Crystal & Space group & Method & Remark & Result & experiment \\
\hline
monoclinic Au3BiO6 & C2/m & DFT-HSE06 & - & high-frequency dielectric constant ε_∞ 6.53; refractive index (RI) 2.55; refractive index anisotropy (Δn) 0.670; normal-incidence reflectivity from ε_∞ 0.191; electronic polarizability volume 22.6 Å³ per formula unit & - \\
monoclinic CaGa3LaS7 & P21 & DFT-r2SCAN & - & high-frequency dielectric constant ε_∞ 5.24; ionic dielectric constant 7.13; refractive index (RI) 2.29; refractive index anisotropy (Δn) 0.057; normal-incidence reflectivity from ε_∞ 0.154; electronic polarizability volume 40.2 Å³ per formula unit & - \\
Ba2ZnSi2O7 & C2/c & DFT-HSE06 & - & high-frequency dielectric constant ε_∞ 2.88; refractive index (RI) 1.70; refractive index anisotropy (Δn) 0.023; normal-incidence reflectivity from ε_∞ 0.067; electronic polarizability volume 16.4 Å³ per formula unit & - \\
Sr2La2CoFeO8 & Pm & r²SCAN+U and PBEsol+U & has imaginary modes & high-frequency dielectric constant ε_∞ 9.32; refractive index (RI) 3.05; refractive index anisotropy (Δn) 0.972; normal-incidence reflectivity from ε_∞ 0.257; electronic polarizability volume 32.8 Å³ per formula unit; highest infrared-active longitudinal optical mode frequency 686 cm-1 & - \\
fluorite hafnium dioxide & - & DFT-r2SCAN & - & high-frequency dielectric constant ε_∞ 4.91; ionic dielectric constant 29.9; refractive index (RI) 2.22; refractive index anisotropy (Δn) 0.000; normal-incidence reflectivity from ε_∞ 0.143; electronic polarizability volume 4.37 Å³ per formula unit & HfO2 (phase not stated): electronic permittivity = 4 (refractive index squared), refractive index = 1.95 (infrared) \\
rhombohedral GeSnTe2 & R3m & DFT-HSE06 & - & high-frequency dielectric constant ε_∞ 17.9; refractive index (RI) 4.23; refractive index anisotropy (Δn) 0.135; normal-incidence reflectivity from ε_∞ 0.382; electronic polarizability volume 25.3 Å³ per formula unit & - \\
rhombohedral S4Sb2Sr3Te2 & R-3m & DFT-HSE06 & - & high-frequency dielectric constant ε_∞ 9.06; refractive index (RI) 3.01; refractive index anisotropy (Δn) 0.742; normal-incidence reflectivity from ε_∞ 0.251; electronic polarizability volume 54.8 Å³ per formula unit & - \\
monoclinic copper(II) selenate (CuSeO4) & P21/m & r²SCAN and HSE06 & - & high-frequency dielectric constant ε_∞ 3.40; ionic dielectric constant 3.92; refractive index (RI) 1.84; refractive index anisotropy (Δn) 0.053; normal-incidence reflectivity from ε_∞ 0.088; electronic polarizability volume 7.76 Å³ per formula unit & - \\
monoclinic F5FeK2 & C2/m & DFT-HSE06 & - & high-frequency dielectric constant ε_∞ 2.15; refractive index (RI) 1.47; refractive index anisotropy (Δn) 0.017; normal-incidence reflectivity from ε_∞ 0.036; electronic polarizability volume 7.89 Å³ per formula unit & - \\
columbite cobalt(II) niobate & - & DFT-HSE06 & - & high-frequency dielectric constant ε_∞ 4.93; refractive index (RI) 2.22; refractive index anisotropy (Δn) 0.117; normal-incidence reflectivity from ε_∞ 0.144; electronic polarizability volume 13.9 Å³ per formula unit & - \\
trigonal I6SnTh & P-31c & DFT-HSE06 & - & high-frequency dielectric constant ε_∞ 5.46; refractive index (RI) 2.34; refractive index anisotropy (Δn) 0.046; normal-incidence reflectivity from ε_∞ 0.160; electronic polarizability volume 49.6 Å³ per formula unit & - \\
triclinic Ag3F14Zr2 & P-1 & DFT-HSE06 & - & high-frequency dielectric constant ε_∞ 2.74; refractive index (RI) 1.66; refractive index anisotropy (Δn) 0.180; normal-incidence reflectivity from ε_∞ 0.061; electronic polarizability volume 24.9 Å³ per formula unit & - \\
Li2MnSnS4 & Pc & r²SCAN and HSE06 & - & high-frequency dielectric constant ε_∞ 4.41; ionic dielectric constant 2.58; refractive index (RI) 2.10; refractive index anisotropy (Δn) 0.051; normal-incidence reflectivity from ε_∞ 0.126; electronic polarizability volume 22.5 Å³ per formula unit & - \\
PX-phase lead titanium oxide & - & DFT-HSE06 & - & high-frequency dielectric constant ε_∞ 4.92; refractive index (RI) 2.22; refractive index anisotropy (Δn) 0.005; normal-incidence reflectivity from ε_∞ 0.143; electronic polarizability volume 9.95 Å³ per formula unit & PbTiO3 (P4mm): electronic permittivity = 6.25; PbTiO3 (tetragonal, P4mm): refractive index = 2.75 (at 589 nm) \\
tetragonal Cu2F8Sr & I422 & DFT-r2SCAN & has imaginary modes & high-frequency dielectric constant ε_∞ 2.46; refractive index (RI) 1.57; refractive index anisotropy (Δn) 0.069; normal-incidence reflectivity from ε_∞ 0.049; electronic polarizability volume 12.5 Å³ per formula unit; highest infrared-active longitudinal optical mode frequency 714 cm-1 & - \\
BaBiSe2F & P4/nmm & r²SCAN and r²SCAN+rVV10 & has imaginary modes & high-frequency dielectric constant ε_∞ 13.2; refractive index (RI) 3.63; refractive index anisotropy (Δn) 1.736; normal-incidence reflectivity from ε_∞ 0.322; electronic polarizability volume 25.6 Å³ per formula unit; highest infrared-active longitudinal optical mode frequency 353 cm-1 & - \\
ferroelectric orthorhombic zirconium oxide & - & DFT-HSE06 & - & high-frequency dielectric constant ε_∞ 4.70; refractive index (RI) 2.17; refractive index anisotropy (Δn) 0.060; normal-incidence reflectivity from ε_∞ 0.136; electronic polarizability volume 4.51 Å³ per formula unit & ZrO2 (phase not stated): electronic permittivity = 4.84, refractive index = 2.19 (average index), size of the birefringence = 0.07 \\
monoclinic CrF6NaSr & P21/c & DFT-HSE06 & - & high-frequency dielectric constant ε_∞ 2.12; refractive index (RI) 1.46; refractive index anisotropy (Δn) 0.019; normal-incidence reflectivity from ε_∞ 0.035; electronic polarizability volume 8.02 Å³ per formula unit & - \\
monoclinic ClO8Pr3Si2 & C2/c & DFT-HSE06 & - & high-frequency dielectric constant ε_∞ 3.37; refractive index (RI) 1.84; refractive index anisotropy (Δn) 0.033; normal-incidence reflectivity from ε_∞ 0.087; electronic polarizability volume 21.3 Å³ per formula unit & - \\
monoclinic Al2As3Ga & Cc & DFT-r2SCAN & - & high-frequency dielectric constant ε_∞ 9.15; ionic dielectric constant 2.02; refractive index (RI) 3.02; refractive index anisotropy (Δn) 0.004; normal-incidence reflectivity from ε_∞ 0.253; electronic polarizability volume 23.9 Å³ per formula unit & - \\
monoclinic Bi2O7Y2 & Cm & DFT-r2SCAN & - & high-frequency dielectric constant ε_∞ 5.08; refractive index (RI) 2.25; refractive index anisotropy (Δn) 0.133; normal-incidence reflectivity from ε_∞ 0.149; electronic polarizability volume 21.9 Å³ per formula unit; highest infrared-active longitudinal optical mode frequency 645 cm-1 & - \\
Mg4SnGe & R-3m & DFT-HSE06 & - & high-frequency dielectric constant ε_∞ 14.9; refractive index (RI) 3.86; refractive index anisotropy (Δn) 0.022; normal-incidence reflectivity from ε_∞ 0.346; electronic polarizability volume 27.8 Å³ per formula unit & - \\
orthorhombic F5HfRb & Cmce & DFT-r2SCAN & - & high-frequency dielectric constant ε_∞ 2.29; ionic dielectric constant 5.93; refractive index (RI) 1.51; refractive index anisotropy (Δn) 0.018; normal-incidence reflectivity from ε_∞ 0.042; electronic polarizability volume 7.49 Å³ per formula unit & - \\
orthorhombic gallium antimonate (GaSbO4) & Cmmm & DFT-r2SCAN & - & high-frequency dielectric constant ε_∞ 4.09; ionic dielectric constant 8.00; refractive index (RI) 2.02; refractive index anisotropy (Δn) 0.134; normal-incidence reflectivity from ε_∞ 0.114; electronic polarizability volume 7.82 Å³ per formula unit & - \\
rhombohedral La3O14Ti4Y & R-3m & DFT-HSE06 & - & high-frequency dielectric constant ε_∞ 5.00; refractive index (RI) 2.24; refractive index anisotropy (Δn) 0.001; normal-incidence reflectivity from ε_∞ 0.146; electronic polarizability volume 37.8 Å³ per formula unit & - \\
rhombohedral CaFNSr & R3m & DFT-HSE06 & - & high-frequency dielectric constant ε_∞ 3.93; refractive index (RI) 1.98; refractive index anisotropy (Δn) 0.233; normal-incidence reflectivity from ε_∞ 0.108; electronic polarizability volume 8.06 Å³ per formula unit & - \\
alpha-zinc metaphosphate & C2/c & DFT-r2SCAN & - & high-frequency dielectric constant ε_∞ 2.77; ionic dielectric constant 4.03; refractive index (RI) 1.66; refractive index anisotropy (Δn) 0.019; normal-incidence reflectivity from ε_∞ 0.062; electronic polarizability volume 9.05 Å³ per formula unit & ZnP2O6 (amorphous): refractive index = 1.526 (at 546.06 nm, melt-quenched glass) \\
monoclinic chromium trichloride & - & DFT-HSE06 & - & high-frequency dielectric constant ε_∞ 3.70; refractive index (RI) 1.92; refractive index anisotropy (Δn) 0.235; normal-incidence reflectivity from ε_∞ 0.100; electronic polarizability volume 10.1 Å³ per formula unit & refractive index = 2 (at 589 nm, only one index listed) \\
tetragonal S4SeZn5 & I-4m2 & DFT-r2SCAN & - & high-frequency dielectric constant ε_∞ 5.61; ionic dielectric constant 3.12; refractive index (RI) 2.37; refractive index anisotropy (Δn) 0.000; normal-incidence reflectivity from ε_∞ 0.165; electronic polarizability volume 29.2 Å³ per formula unit & - \\
rhombohedral HfO6Sc2V & R3 & r²SCAN+U and HSE06 & - & high-frequency dielectric constant ε_∞ 4.38; ionic dielectric constant 10.8; refractive index (RI) 2.09; refractive index anisotropy (Δn) 0.050; normal-incidence reflectivity from ε_∞ 0.125; electronic polarizability volume 14.9 Å³ per formula unit & - \\
trigonal CaO6SnTe & P-31c & DFT-HSE06 & - & high-frequency dielectric constant ε_∞ 3.24; refractive index (RI) 1.80; refractive index anisotropy (Δn) 0.170; normal-incidence reflectivity from ε_∞ 0.081; electronic polarizability volume 12.3 Å³ per formula unit & - \\
orthorhombic La2N4W & Fddd & DFT-HSE06 & - & high-frequency dielectric constant ε_∞ 6.01; refractive index (RI) 2.45; refractive index anisotropy (Δn) 0.074; normal-incidence reflectivity from ε_∞ 0.177; electronic polarizability volume 17.8 Å³ per formula unit & - \\